Computed values

Calculations on a single Ni adatom on Al(111) under 3% of biaxial compression with r2SCAN+rVV10 yield a shortest distance to an Al atom at the transition state of the lowest-barrier hop of 2.23 Å, a height above the topmost atom of the clean surface at the saddle point of the lowest-barrier hop of 1.50 Å, a q_Bader at the saddle point of the easiest hop of -1.75 e and an abs(μ_spin) on the adatom (Hirshfeld, easiest-hop saddle) of 0.00 Bohr magnetons.